Computed values

Measurements on GaPO4 (P3121) find a density of 3.54 g/cm³ (trigonal (quartz form), X-ray density).
Task: estimate the r²SCAN+rVV10 result for alpha-gallium phosphate.
Answer: mass density 3.66 g/cm^3, energy above the convex hull of competing phases -48 meV/atom and E_coh 5.34 eV atom⁻¹

Task: estimate the r²SCAN result for orthorhombic hafnium zirconium nitride (HfZr2N4) (space group Pnma).
Answer: mass density 8.16 g/cm^3, energy above the convex hull of competing phases 16 meV/atom and E_coh 7.09 eV atom⁻¹

Task: estimate the r²SCAN result for orthorhombic calcium aluminum selenide (CaAl2Se4) (space group Cccm).
Answer: mass density 3.83 g/cm^3, energy above the convex hull of competing phases 6 meV/atom and E_coh 4.17 eV atom⁻¹

Task: estimate the r²SCAN+rVV10 result for triclinic Cu2S3SiTeZn (space group P1).
Answer: mass density 4.70 g/cm^3, energy above the convex hull of competing phases 46 meV/atom and E_coh 3.83 eV atom⁻¹

Task: estimate the r²SCAN+rVV10 result for pyrite-type MgSe2 (space group Pa-3).
Answer: mass density 4.53 g/cm^3, energy above the convex hull of competing phases -23 meV/atom and E_coh 3.40 eV atom⁻¹

Task: estimate the r²SCAN+rVV10 result for BaCu2BiSb (space group P4/nmm).
Answer: mass density 8.17 g/cm^3, energy above the convex hull of competing phases 23 meV/atom, E_coh 3.67 eV atom⁻¹ and D(E_F) 0.31 per eV per atom

Task: estimate the r²SCAN+rVV10 result for trigonal strontium silver arsenide (SrAg3As2) (space group P-3m1).
Answer: mass density 7.33 g/cm^3, energy above the convex hull of competing phases 102 meV/atom, E_coh 3.31 eV atom⁻¹ and D(E_F) 0.62 per eV per atom

Q: What does r²SCAN give for LaNbN2 (space group Pnma)?
A: The mass density is 7.64 g/cm^3, the energy above the convex hull of competing phases is 10 meV/atom, the E_coh is 6.43 eV atom⁻¹ and the D(E_F) is 0.30 per eV per atom.